{"formula": "SiH4 adsorbed on Ru(0001) precovered with 1 ML H in fcc hollows", "case": "adsorbed without dissociation, 0.99/nm²", "xc": "r2SCAN+rVV10", "shortest nonbonded distance from adsorbate Si to surface Ru [Å]": 4.30, "largest change in Si-H bond length on adsorption [Å]": 0.002}
{"formula": "diamond cubic Si", "sg": "Fd-3m", "case": "Zr at an interstitial site (Zr_i), charge +1, spin 3/2, about Td symmetry, nucleus: Si with 4 Si at 2.32 to 2.35 Å, 4.84 Å from the atom with the most spin, mean of 4 alike", "xc": "PBEsol on HSE06 geometries", "net spin on the atom (in its Voronoi cell) [electrons]": 0.020}
{"formula": "non-crystalline Al2O3 with 7.2 surface OH groups per square nanometer", "case": "reaction [C6H5N]H* + Ru(EtCp)2 → [C6H5N]Ru(EtCp)* + EtCpH (Ru(EtCp)2 = bis(ethylcyclopentadienyl)ruthenium) at a full inhibitor layer of aniline (bound by aniline + OH* → C6H6N* + H2O; 4.5 per nm²), less one molecule per cell,, simulation cell cross-section 1.11 nm²", "xc": "optB88-vdW//r2SCAN+rVV10", "remark": "not checked against measurements; a higher saddle may lie on the way; crowded by its periodic images; one patch of a glass that a learned potential made; the slab has a lower form", "activation barrier (from the adsorbed state) [eV]": 3.81}
{"formula": "monolayer WS2 supported by a polar CuInP2S6 monolayer", "case": "1×1 polar layer strained to the 2×2 WS2 lattice, with its polarization and copper side toward the overlayer", "xc": "HSE06 on r2SCAN+rVV10 geometries", "remark": "not checked against measurements", "valence band offset (WS2's edge minus the polar layer's) [eV]": 0.543, "valence band edge of WS2 relative to the vacuum below the polar layer [eV]": -6.651, "conduction band offset (WS2's edge minus the polar layer's) [eV]": 0.470, "conduction band edge of WS2 relative to the vacuum below the polar layer [eV]": -4.322}
{"formula": "amorphous multicomponent oxide with In, Ga and Zn cations in a mole ratio of 4:2:3", "case": "In atom (bonded to 5 O; 2.53 Å from the defect) at interstitial H (charge +1; as a hydroxyl; nearest metals Zn at 2.3 Å, Zn at 2.4 Å, Zn at 2.4 Å, In at 2.5 Å and Ga at 3.0 Å)", "xc": "LAK on r2SCAN geometries", "remark": "such values missed their lab check, which had only other elements; a learned potential made the glass", "quadrupole coupling C_Q of ¹¹⁵In [MHz]": -160}
{"formula": "Cu2O(100) with bridging OH at an areal density of 5.6/nm², standing in for copper's native oxide", "case": "reaction Ru(EtCp)2 → C14H17Ru* + H* (by C-H scission; Ru(EtCp)2 = bis(ethylcyclopentadienyl)ruthenium) at a full inhibitor layer of butylphosphonic acid (bound by BuPO3H2 + OH* → PC4H10O3* + H2O; 5.6 per nm²), less one molecule per cell,, simulation cell cross-section 1.43 nm²", "xc": "optB88-vdW//r2SCAN+rVV10", "remark": "not checked against measurements; a surface atom is drawn up, over an unknown barrier; from a constrained structure, not a true saddle; the reference layer relaxed to a lower form", "transition-state energy (relative to the separated reactants) [eV]": 2.57, "activation barrier (from the adsorbed state) [eV]": 3.56, "shift of the transition-state energy by the inhibitor (inhibited less uninhibited surface, each at its best site) [eV]": 2.08}
{"formula": "Co at the coincidence interface of Mo(110) with β-Si3N4(0001)", "case": "substituting for Mo 1.2 Å from the interface plane, one solute atom per 1.05 nm², matched at 15:2 surface cells, rotated by 19.5°, Si3N4 strained by 3.6% and 1.5%", "xc": "r2SCAN", "remark": "not checked against measurements; an idealized interface, with no sites tried inside the Si3N4", "segregation energy from a substitutional site in bulk Mo (negative if bound) [eV]": -1.20}
{"formula": "amorphous In-Ga-Zn oxide (In:Ga:Zn = 3:1:1)", "case": "In atom (with a share of the trapped electrons; neighbours O at 2.11, 2.16, 2.26 and 2.28 Å; nearest metal In at 2.72 Å; 4.43 Å from the defect) at interstitial H (charge -1; as a hydroxyl; nearest metals Ga at 2.3 Å, In at 2.5 Å, In at 2.5 Å, In at 2.8 Å and Ga at 2.9 Å)", "xc": "r2SCAN ΔSCF", "remark": "not checked against measurements; a learned potential made the glass; it may ionize in a larger cell; metals trap two of the electrons, and in HSE06 such forms are almost never as stable as charge +1; includes a lasting rearrangement of the glass; without the cell's charged background, about 0.2 eV higher per unit of positive charge", "core-level In 3d binding-energy shift (relative to its element's mean in the defect-free film) [eV]": -0.42}
{"formula": "adsorbed SiBr2 on Si-terminated tetragonal WSi2(112)", "xc": "rev-vdW-DF2", "shortest bond from adsorbate Si to surface Si [Å]": 2.27, "shortest bond from adsorbate Si to surface W [Å]": 2.54, "longest Br-Si bond length within the adsorbate [Å]": 2.27}
{"formula": "non-crystalline InGaZnO4", "case": "Ga atom (bonded to 4 O; 2.82 Å from the defect) at interstitial H (charge +1; as a hydroxyl; nearest metals Ga at 2.4 Å, Ga at 2.7 Å, Zn at 2.7 Å, Ga at 2.8 Å and Ga at 3.2 Å)", "xc": "r2SCAN", "remark": "such values missed their lab check; a learned potential made the glass; includes a lasting rearrangement of the glass", "quadrupole coupling C_Q of ⁷¹Ga [MHz]": 21.7, "field-gradient asymmetry η": 0.60}
{"formula": "Ir(111) slab with a p(2×2) array of O adatoms in threefold fcc positions (¼ monolayer)", "case": "C atom (bonded to H, 2 C and Ir; one of 7 alike) of intact adsorbed (1,3-cyclohexadiene)(methylcyclopentadienyl)iridium, θ = 0.98 nm⁻²", "xc": "r2SCAN ΔSCF on r2SCAN+rVV10 geometries", "remark": "not checked against measurements", "core-level C 1s binding-energy shift (relative to C bonded to H, 2 C and Ir in gaseous Ir(MeCp)(chd), 1.42, 1.43 and 2.27 Å from its heavy neighbours, after adding the adsorbate-free surface's work function) [eV]": 0.34, "initial-state part of the C 1s shift (relative to C bonded to H, 2 C and Ir in gaseous Ir(MeCp)(chd), 1.42, 1.43 and 2.27 Å from its heavy neighbours, after adding the adsorbate-free surface's work function) [eV]": 2.11, "final-state (screening) part of the C 1s shift (relative to C bonded to H, 2 C and Ir in gaseous Ir(MeCp)(chd), 1.42, 1.43 and 2.27 Å from its heavy neighbours, after adding the adsorbate-free surface's work function) [eV]": -1.77}
{"formula": "pristine W(110)", "case": "surface W atom (bonded to 10 W, and to Si of the adsorbate; level with the adsorbate-free surface's top heavy atom) beside intact adsorbed SiF4, θ = 0.88 nm⁻²", "xc": "r2SCAN on r2SCAN+rVV10 geometries", "remark": "partly dissociated, with a bond stretched by over 18%; at best metastable, as a reacted form is lower", "Bader charge of W (ground state) [e]": 0.02, "Bader charge of W (with the core hole, counting its charge) [e]": -0.62}
{"formula": "pair of neutral Mn and Ni atoms in vacuum", "case": "lowest electronic state found, positive when Ni carries the partial positive charge", "xc": "scalar-relativistic r2SCAN", "dipole moment (1.2 Å apart) [D]": -2.26, "dipole moment (1.3 Å apart) [D]": -0.70, "dipole moment (1.4 Å apart) [D]": -0.82, "dipole moment (1.5 Å apart) [D]": -0.88, "dipole moment (1.6 Å apart) [D]": -0.86, "dipole moment (1.8 Å apart) [D]": -0.86}
{"formula": "MoHO2Cl adsorbed on the Mo(110) surface", "xc": "optB88-vdW//rev-vdW-DF2", "remark": "the same calculation in rev-vdW-DF2 missed its lab check", "formation energy (against Mo(s), HCl(g), H2O(g) and H2(g)) [eV]": -4.46}
{"formula": "Si–O bond cleavage in Si(OH)3-OB(OH)2 (a borosilicate glass cluster model) by HF in aqueous solution", "case": "3 extra explicit H2O, [etchant] = 1 M, associative alternative to the lowest pathway found", "xc": "PBE0-D3(BJ)/SMD//B3LYP-D4", "remark": "this method missed its lab check", "Gibbs energy barrier at 25 °C (largest rise from the reactants or any minimum reached first) [kJ/mol]": 64.9}
{"formula": "HCN⁺ + H + 2e⁻ channel in electron ionization of gaseous HCNH", "case": "parent molecule: iminomethyl radical", "xc": "CCSD(T)//ωB97X-D3(BJ)", "remark": "not checked against measurements", "thermochemical threshold energy at 0 K [eV]": 14.26}